{"formula": "trigonal W2Ta2S3Te3Se2", "sg": "P3m1", "xc": "MACE-MPA-0 (machine-learned potential)", "remark": "doubtful: it includes the strain energy of another functional's geometry", "formation energy referenced to the P3m1 phases of W2Ta2S3Se5 and W2Ta2S3Te5 [meV/atom]": 9.599}